Al2Zn5 (I4/mmm, no. 139), 2.5 GPa by DFT-PBEsol → mean atomic volume 14.9 Å^3/atom
GaBAs2 (Cm, no. 8) by DFT-r2SCAN → mean atomic volume 18.0 Å^3/atom